When Hf2 Se6 Ti1 in C2/m, No. 12 is calculated with r2SCAN+rVV10, the calculated layer band gap is 0.34 eV, the calculated layer least direct gap is 0.35 eV and the calculated layer band gap with spin-orbit coupling is 0.18 eV.
When S3 Sb1 Sc1 in P21/m, No. 11 is calculated with HSE06, the calculated layer band gap is 1.49 eV.
We ran HSE06 on Cr1 Mn3 O8 in R-3m, No. 166 and found that its calculated layer band gap is 2.27 eV.
We ran HSE06 on Ba1 Ge1 Ru1 in P4/nmm, No. 129 and found that its calculated layer band gap is 0.29 eV.
We ran HSE06 on Np1 O5 Se1 in P21/m, No. 11 and found that its calculated layer band gap is 3.54 eV.
We ran r2SCAN+rVV10 on calcium astatide in P-3m1, No. 164 and found that its calculated layer band gap is 3.84 eV, its calculated layer least direct gap is 4.19 eV and its calculated layer band gap with spin-orbit coupling is 2.93 eV.
We ran r2SCAN+rVV10 on Nb1 Pt1 Se4 in Cm, No. 8 and found that its calculated layer band gap is 0.00 eV.
We ran HSE06 on MgC2S2O6F6 in R-3 and found that its calculated layer band gap is 8.73 eV.
We ran HSE06 on C5H8CuO5 in P21/c, No. 14 and found that its calculated layer band gap is 4.28 eV.
When chromium diselenide in P63/mmc, No. 194 is calculated with HSE06, the calculated layer band gap is 0.57 eV.
When CuSbSe2 in Pnma is calculated with HSE06, the calculated layer band gap is 0.85 eV.
We ran r2SCAN+rVV10 on C2 Sc3 in R-3m, No. 166 and found that its calculated layer band gap is 0.00 eV.
We ran r2SCAN+rVV10 on Cl2 Ge1 Pm2 in R-3m, No. 166 (remark: 4f levels left out) and found that its calculated layer band gap is 0.32 eV and its calculated layer least direct gap is 0.63 eV.
When CrTe2 in P63mc is calculated with r2SCAN+rVV10, the calculated layer band gap is 0.00 eV.
When Eu1 H2 I2 Sr1 in P4mm, No. 99 is calculated with HSE06, the calculated layer band gap is 3.04 eV.
We ran HSE06 on As1 Ba1 F1 Se2 in P-1, No. 2 and found that its calculated layer band gap is 2.41 eV.
When Ga1 H8 Li1 N4 in P21/c, No. 14 is calculated with HSE06, the calculated layer band gap is 4.53 eV.
We ran HSE06 on As1 Se3 Si1 in R-3, No. 148 and found that its calculated layer band gap is 2.75 eV.
When C14H14CoN2O8 in P-1 is calculated with HSE06, the calculated layer band gap is 2.62 eV.
We ran HSE06 on C7H14ClN10O6Pr in P-1, No. 2 (remark: 4f levels left out) and found that its calculated layer band gap is 5.51 eV.
We ran HSE06 on C17H17NO4Zn in C2, No. 5 and found that its calculated layer band gap is 5.27 eV.
We ran r2SCAN+rVV10 on Pt1 S1 Se1 in R-3m, No. 166 and found that its calculated layer band gap is 1.78 eV and its calculated layer least direct gap is 1.91 eV.
We ran HSE06 on Se6 Ti2 Zr1 in C2/m, No. 12 and found that its calculated layer band gap is 0.46 eV.
We ran HSE06 on F12 Sb2 Sr1 in C2, No. 5 and found that its calculated layer band gap is 7.56 eV.